Simulation summary

With r2SCAN, we obtain for the (010) facet of FeAl<sub>3</sub>Si<sub>2</sub> (No. 60) (no spin) a WF of 4.32 eV.

Calculations on the (210) facet of B2 PdCu (No. 221) with r2SCAN yield a WF of 4.82 eV.